compound	space group	system	theory	remark	result
TiI4 adsorbed on α-cristobalite SiO2(101) with 4.9 single silanols per nm²	-	coverage 0.61 per nm², intact	rev-vdW-DF2//r²SCAN+rVV10	the same calculation in r2SCAN+rVV10 missed its lab check	binding energy to the surface (negative if bound) -0.57 eV
gaseous MoCl3(NMe2)	-	name: trichloro(dimethylamido)molybdenum	r²SCAN-D4//ωB97X-D3(BJ)	not checked against measurements	vertical ionization potential 7.48 eV; first adiabatic ionization energy 7.25 eV; EA (vertical) 1.00 eV; adiabatic electron affinity (AEA) 1.94 eV; negative-ion vertical detachment energy 2.74 eV
monoclinic HfO2(001) hydroxylated to 7.6 bridged OH groups/nm²	-	Cl atom (in Cl4Ta; bonded to Ta, and to Hf of the surface) of the adsorbed product of the step O-H* + TaCl5 → O-TaCl4* + HCl, adsorbed at an areal density of 0.95/nm²	HSE06 ΔSCF on r²SCAN+rVV10 geometries	its lab check passed, but had no case like this; the product may have lower forms	Cl 2p3/2 binding energy (referenced to the vacuum level of the adsorbate-free surface, calibrated to one measured line) 203.94 eV
bare W(110) surface	-	reaction [C2H3O2]* + HfCl4 → Cl* + [C2H3O2]HfCl3* at a full inhibitor layer of acetic acid (bound by AcOH → C2H3O2* + ½ H2; 7.4 per nm²), supercell area 1.48 nm², p_gas = 10 Pa	transition-state theory on rev-vdW-DF2//r²SCAN+rVV10	not checked against measurements; a chelated product may be lower; an unconfirmed saddle; with estimated vibrations	log10 of the net rate per site in s⁻¹ at 150 °C, ignoring competing reactions -28.0; log10 of the net rate per site in s⁻¹ at 250 °C, ignoring competing reactions -22.9; log10 of the net rate per site in s⁻¹ at 350 °C, ignoring competing reactions -19.4
amorphous In-Zn oxide (In:Zn = 1:2)	-	In atom (bonded to 6 O; 2.47 Å from the defect) at interstitial H (charge -1; as H on metal; nearest metals Zn at 1.6 Å, In at 2.3 Å, In at 2.5 Å, Zn at 2.8 Å and In at 3.1 Å)	DFT-r2SCAN	such values missed their lab check, which had only other elements; a learned potential made the glass; the structure isn't a minimum in HSE06; usually not the lowest form at this charge; includes a lasting rearrangement of the glass	nuclear quadrupole interaction constant C_Q(¹¹⁵In) 159 MHz; EFG asymmetry parameter η 0.80
gas-phase reaction Al(CH3CH(CH3)O)(CH3)2 → AlH(CH3)2 + CH3C(CH3)O	-	-	RPBE//PBE0-D3(BJ)	the same calculation in ωB97M-V missed its lab check on main-group barriers; the saddle lies below the separated products	ΔH‡ at 298 K for one step 120.9 kJ mol⁻¹
NiCl2(10-14) with a single NiCl2 unit added	-	reaction Ni* + 2 Cl* + pyridine(g) → NiCl2(py)(g) (py = pyridine) at the added Ni atom (originally bonded to 4 Cl), simulation cell with a 1.44 nm² cross-section parallel to the surface	HSE06-D3(BJ)//r²SCAN+rVV10	not checked against measurements	net reaction energy per atom removed 0.03 eV
indium zinc oxide (amorphous, 1 In per 3 Zn)	-	Zn atom (bonded to 4 O; to 5 O without the defect; 3.72 Å from the defect) at an O vacancy (charge +2; the missing O was bonded to 2 In and 2 Zn; nearest metals In at 2.2 Å, Zn at 2.5 Å, Zn at 2.5 Å, In at 2.7 Å and In at 3.2 Å)	LAK on r²SCAN geometries	such values missed their lab check; a learned potential made the glass	QCC C_Q for Zn-67 -13.2 MHz
reaction SnH3(SH)(g) + e⁻ → SnH3(g) + SH⁻(g)	-	-	PBE0-D3(BJ)//ωB97X-D3(BJ)	not checked against measurements	thermochemical onset at 0 K 0.88 eV
reaction Co(acac)* → Co(CH3C(O)CHC(CH2)O)* + H* on Si-terminated CoSi2(111)	-	acac: acetylacetonate	rev-vdW-DF2	this method puts whole depositions too far uphill	reaction energy at infinite separation of the adsorbed species -0.14 eV
the gas-phase dissociative electron attachment e⁻ + MoCpBr2 → MoCpBr + Br⁻	-	-	ωB97M-V//ωB97X-D3(BJ)	not checked against measurements	thermochemical onset at 0 K 0.06 eV
Si	Fd-3m	ordered alloy with As on 1 of 16 Si sites, neutral Si15As cell of symmetry F-43m, in tension along [111], other stresses relaxed	DFT-r2SCAN	-	ε_trans (⊥ load, ⊥ [1-10]) at ε_axial = +15% -1.9 %; ε_trans (⊥ load, ⊥ [1-10]) at ε_axial = +17.5% -2.0 %; ε_trans (⊥ load, ⊥ [1-10]) at ε_axial = +20% -2.0 %; ε_trans (⊥ load, ⊥ [1-10]) at ε_axial = +22.5% -1.9 %
gaseous BCl2(NHtBu)	-	name: (tert-butylamino)dichloroborane	ωB97X-D3(BJ)	-	length of the shortest bond between central B and ligand Cl 1.766 Å; longest B–Cl distance from the central atom to a ligand 1.775 Å; interatomic distance d(B-N) 1.385 Å; angle between two B–Cl bonds 117 deg; minimum Cl-B-N angle 118 deg; largest Cl–B–N bond angle 124 deg
As in place of one Nb atom in the top plane of the Nb(110) surface	-	-	rev-vdW-DF2	-	height h of As above the top atoms of the bare surface -0.03 Å; off-site displacement of As 0.03 Å; shortest d(As–Nb) 2.78 Å; Bader effective charge of As -1.04 e; maximum atomic displacement d_max in the host 0.10 Å
bare Mo(110) surface	-	benzotriazole adsorbed, cell footprint 1.12 nm²	rev-vdW-DF2//r²SCAN+rVV10	this method missed its lab check on desorption	energy change on adsorption of the intact molecule (negative if bound) -3.72 eV
gallium zinc oxide (amorphous, 1 Ga per 1 Zn)	-	Ga atom (neighbours O at 1.84, 1.86 and 1.87 Å; H at 1.57 Å; nearest metal Ga at 2.97 Å; 1.57 Å from the defect) at an O vacancy holding one H (charge -1; as H on metal; the missing O was bonded to 3 Ga; nearest metals Ga at 1.8 Å, Ga at 1.9 Å, Ga at 2.3 Å, Zn at 3.1 Å and Zn at 3.2 Å)	DFT-r2SCAN	not checked against measurements; a learned potential made the glass; metals trap two of the electrons, and in HSE06 such forms are almost never as stable as charge +1; without the cell's charged background, about 0.2 eV higher per unit of positive charge; with the core hole its sign may differ	initial-state Ga 1s core-level binding energy shift relative to the Ga average in the defect-free film 0.09 eV; initial-state chemical shift of the Ga 1s XPS binding energy from the same atom's defect-free value -0.09 eV
gas-phase dissociation BH(OiPr)⁺ → B(OiPr) + H⁺	-	-	ωB97M-V//ωB97X-D3(BJ)	not checked against measurements	dissociation energy at 0 K 9.82 eV
amorphous Si3N4 with 4.3×10¹⁴ cm⁻² NH2 and 4.3×10¹⁴ cm⁻² NH	-	reaction N-H* + MoCl5 → N-MoCl4* + HCl at a full inhibitor layer of benzoic acid (bound by PhCOOH + NH2* → C7H5O2* + NH3; 4.3 per nm²), supercell area 1.16 nm², p_gas = 10 Pa	transition-state theory on r²SCAN+rVV10	not checked against measurements; a higher saddle may lie on the way; an unconfirmed saddle; its edge-sharing tetrahedra may be unusually reactive; one patch of a glass that a learned potential made; the by-product is still bonded; the slab has a lower form; with estimated vibrations	log10 of the net rate per site in s⁻¹ at 250 °C, ignoring competing reactions -19.6; log10 of the net rate per site in s⁻¹ at 400 °C, ignoring competing reactions -15.7; log10 of the net rate per site in s⁻¹ at 550 °C, ignoring competing reactions -13.2
dissociative electron attachment to gas-phase V(SH) giving SH⁻ and V	-	-	CCSD(T)//ωB97X-D3(BJ)	not checked against measurements; a ground state's spin is unsure	thermochemical onset at 0 K 0.80 eV
gas-phase ion-pair formation e⁻ + SiH3(OEt) → SiH2(OEt)⁺ + H⁻ + e⁻	-	-	PBE0-D3(BJ)//ωB97X-D3(BJ)	not checked against measurements	thermochemical onset at 0 K 10.12 eV
free pair of neutral iron and antimony atoms	-	unrestricted formalism, lowest electronic state obtained	scalar-relativistic PBE0	unlike r2SCAN's	net number of unpaired electrons at 0.6 Å 1; net number of unpaired electrons at 1 Å 1; net number of unpaired electrons at 1.2 Å 3; net number of unpaired electrons at 1.3 Å 5; net number of unpaired electrons at 1.4 Å 5
a free-standing (01-12) film of 8 cation layers cut from α (corundum, R-3c) Al2O3	-	indexed on a 4.8 × 4.8 × 13.0 Å cell, with 1 H2O taken up on each face per 24 Å² cell	r²SCAN+rVV10	not checked against measurements	mean surface M–(μ_3-O) bond distance 1.85 Å; average Bader charge on surface O atoms bonded to 3 cations -1.65 e; mean surface M–(μ_4-O) bond distance 1.92 Å; average Bader charge on surface O atoms bonded to 4 cations -1.68 e; average M–OH bond length for surface OH coordinated to 1 cation 1.79 Å; mean QTAIM charge of surface OH with 1 nearest-neighbour cation -0.81 e
CaF2 (calcium fluoride)	Fm-3m, #225	interstitial Ru atom (Ru_{i})	G₀W₀@r²SCAN + r²SCAN relaxation energies	a lower state may be missing; less sure for a partly filled d or f shell; an unsure finite-size correction; the carriers may be the host's own; a charge may not be stable; the host's gap may be too narrow; not converged with the cell's size; not checked against measurements	(+4/+3) level relative to the valence band maximum 2.26 eV
indium zinc oxide (amorphous, 1 In per 1 Zn)	-	O atom (bonded to 1 In and 3 Zn at 1.95 to 2.24 Å), defect-free, melt-quenched sample 2	DFT-r2SCAN	such values missed their lab check; a learned potential made the glass	¹⁷O C_Q 2.74 MHz; EFG asymmetry parameter η 0.83